Simulation summary

Ba5SiBi2 (Pnma)
functional: r2SCAN+rVV10
me*[010]: 0.56 mₑ
effective electron mass in the c direction: 0.91 mₑ
electron effective mass me* along the a direction: 1.2 mₑ

Cs2Hg3Se4 (cesium mercury selenide) (Ibam)
functional: r2SCAN+rVV10
effective electron mass in the c direction: 0.19 mₑ
electron effective mass me* along the a direction: 0.26 mₑ
me*[010]: 0.31 mₑ